Cd2ZnS3 (space group I-4m2); DFT-PBE; calculated density 4.457 g cm⁻³; average nearest-neighbor distance 2.472 angstrom; lattice constant a 4.059 angstrom; c lattice constant 17.47 angstrom; average of the 4 shortest interatomic distances from the S site 2.500 angstrom